Computed values

PBEsol gives a neutral vacancy on the lithium sublattice (V_Li) in NaLiBe2P2 (sodium lithium beryllium phosphide) (P-3m1) (54-atom simulation cell, with respect to the elemental phases) an E_form of 2.45 eV.
r2SCAN-L gives a neutral vacancy on the copper sublattice (V_Cu) in intermetallic NiCuAl4 (P-3m1) (24-atom simulation cell, with respect to the elemental phases) (remark: doubtful: it includes the strain energy of another functional's geometry) an E_form of 0.89 eV.